| compound | space group | observed | method | result |
|---|---|---|---|---|
| RbKCd2P2 | #164 | - | r2SCAN+rVV10 shifted to the HSE06 gap | refractive index at long wavelengths 2.79; electronic permittivity 7.80; refractive index at 589 nm 2.90; birefringence at long wavelengths 0.818; birefringence at 589 nm 0.699; onset of direct absorption at 1 per μm 1.08 eV |
| chlorosodalite (Na4Al3Si3O12Cl) | - | refractive index = 1.48 (sodalite, at 589 nm, mineral) | r2SCAN shifted to the HSE06 gap | refractive index at long wavelengths 1.48; electronic permittivity 2.18; refractive index at 589 nm 1.49; Abbe number 68; onset of direct absorption at 1 per μm 7.01 eV; theoretical onset above band gap 0.50 eV |
| CsW(PO4)2 | C2/m | - | r2SCAN+U shifted to the HSE06 gap | refractive index at long wavelengths 1.81; electronic permittivity 3.26; refractive index at 589 nm 1.83; birefringence at long wavelengths 0.034; birefringence at 589 nm 0.117; onset of direct absorption at 1 per μm 1.86 eV |
| Na3Th(CO3)4 | #155 | - | r2SCAN shifted to the HSE06 gap | refractive index at long wavelengths 1.72; electronic permittivity 2.95; refractive index at 589 nm 2.14; birefringence at long wavelengths 0.317; birefringence at 589 nm 0.903; onset of direct absorption at 1 per μm 2.06 eV |
| K2LiAgF6 | #225 | - | r2SCAN shifted to the HSE06 gap | refractive index at long wavelengths 1.67; electronic permittivity 2.80; refractive index at 589 nm 1.75; Abbe number 7.9; onset of direct absorption at 1 per μm 2.86 eV; theoretical onset above band gap 0.18 eV |
| MgCd4Se5 | R3m | - | r2SCAN+rVV10 shifted to the HSE06 gap | refractive index at long wavelengths 2.40; electronic permittivity 5.75; refractive index at 589 nm 2.65; birefringence at long wavelengths 0.004; birefringence at 589 nm 0.014; onset of direct absorption at 1 per μm 1.81 eV |
| Sr2ScO3F | P4/nmm | - | r2SCAN shifted to the HSE06 gap | refractive index at long wavelengths 1.80; electronic permittivity 3.24; refractive index at 589 nm 1.83; birefringence at long wavelengths 0.000; birefringence at 589 nm 0.002; Abbe number 43 |
| ZnSnGe2O6 | #15 | - | r2SCAN shifted to the HSE06 gap | refractive index at long wavelengths 1.90; electronic permittivity 3.62; refractive index at 589 nm 1.97; birefringence at long wavelengths 0.090; birefringence at 589 nm 0.097; Abbe number 18 |
| CsRb2K2P4 | #12 | - | r2SCAN+rVV10 shifted to the HSE06 gap | refractive index at long wavelengths 2.73; electronic permittivity 7.43; refractive index at 589 nm 2.18; birefringence at long wavelengths 0.795; birefringence at 589 nm 0.396; onset of direct absorption at 1 per μm 0.93 eV |
| Cs2Mn(SeO4)2·6H2O | P21/c | size of the birefringence = 0.0088 (monoclinic Tutton's salt, single crystal, at 589 nm) | r2SCAN+U shifted to the HSE06 gap | refractive index at long wavelengths 1.56; electronic permittivity 2.42; refractive index at 589 nm 1.57; birefringence at long wavelengths 0.010; birefringence at 589 nm 0.011; Abbe number 60 |
| Tl2MnTeO6 | #163 | - | r2SCAN+U+rVV10 shifted to the HSE06 gap | refractive index at long wavelengths 2.27; electronic permittivity 5.14; refractive index at 589 nm 2.47; birefringence at long wavelengths 0.078; birefringence at 589 nm 0.124; onset of direct absorption at 1 per μm 2.30 eV |
| Li3GeF7 | #8 | - | r2SCAN shifted to the HSE06 gap | refractive index at long wavelengths 1.37; electronic permittivity 1.86; refractive index at 589 nm 1.37; birefringence at long wavelengths 0.006; birefringence at 589 nm 0.006; Abbe number 110 |
| Rb2CuNiO4 | #43 | - | r2SCAN+U shifted to the HSE06 gap | refractive index at long wavelengths 1.80; electronic permittivity 3.23; refractive index at 589 nm 1.88; birefringence at long wavelengths 0.492; birefringence at 589 nm 0.607; Abbe number 13 |
| β-Sn2P2O7 | P-1 | - | r2SCAN shifted to the HSE06 gap | refractive index at long wavelengths 1.84; electronic permittivity 3.39; refractive index at 589 nm 1.88; birefringence at long wavelengths 0.049; birefringence at 589 nm 0.063; Abbe number 26 |
| NaPb2NpO6 | #14 | - | r2SCAN shifted to the HSE06 gap | refractive index at long wavelengths 2.24; electronic permittivity 5.02; refractive index at 589 nm 2.37; birefringence at long wavelengths 0.137; birefringence at 589 nm 0.153; onset of direct absorption at 1 per μm 2.51 eV |
| Fr2RbYbF6 | #225 | - | r2SCAN shifted to the HSE06 gap | refractive index at long wavelengths 1.42; electronic permittivity 2.03; refractive index at 589 nm 1.43; Abbe number 150; onset of direct absorption at 1 per μm 9.09 eV; theoretical onset above band gap 2.31 eV |
| MgCrSi2O6 | #15 | - | r2SCAN+U shifted to the HSE06 gap | refractive index at long wavelengths 1.67; electronic permittivity 2.79; refractive index at 589 nm 1.69; birefringence at long wavelengths 0.048; birefringence at 589 nm 0.051; Abbe number 64 |
| Ca2RhVO6 | #14 | - | r2SCAN shifted to the HSE06 gap | refractive index at long wavelengths 2.95; electronic permittivity 8.71; refractive index at 589 nm 3.83; birefringence at long wavelengths 0.064; birefringence at 589 nm 0.234; onset of direct absorption at 1 per μm 1.89 eV |
| NaLiWS4 | #63 | - | r2SCAN+rVV10 shifted to the HSE06 gap | refractive index at long wavelengths 2.31; electronic permittivity 5.33; refractive index at 589 nm 2.53; birefringence at long wavelengths 0.048; birefringence at 589 nm 0.070; onset of direct absorption at 1 per μm 2.70 eV |
| TlRh(SO4)2 | C2/m | - | r2SCAN shifted to the HSE06 gap | refractive index at long wavelengths 1.84; electronic permittivity 3.40; refractive index at 589 nm 1.89; birefringence at long wavelengths 0.037; birefringence at 589 nm 0.043; Abbe number 28 |
| Ag2PdIrF8 | #2 | - | r2SCAN shifted to the HSE06 gap | refractive index at long wavelengths 1.98; electronic permittivity 3.93; refractive index at 589 nm 2.12; birefringence at long wavelengths 0.371; birefringence at 589 nm 0.360; onset of direct absorption at 1 per μm 1.73 eV |
| CaCu2F6 | #12 | - | r2SCAN shifted to the HSE06 gap | refractive index at long wavelengths 1.49; electronic permittivity 2.21; refractive index at 589 nm 1.50; birefringence at long wavelengths 0.139; birefringence at 589 nm 0.157; Abbe number 50 |
| NaRuBr6 | #84 | - | r2SCAN+rVV10 shifted to the HSE06 gap | refractive index at long wavelengths 2.98; electronic permittivity 8.85; refractive index at 589 nm 1.46; birefringence at long wavelengths 0.019; birefringence at 589 nm 0.203; onset of direct absorption at 1 per μm 1.15 eV |
| Ba2CoO4 | Cmcm | - | r2SCAN+U shifted to the HSE06 gap | refractive index at long wavelengths 1.92; electronic permittivity 3.67; refractive index at 589 nm 1.99; birefringence at long wavelengths 0.045; birefringence at 589 nm 0.055; Abbe number 14 |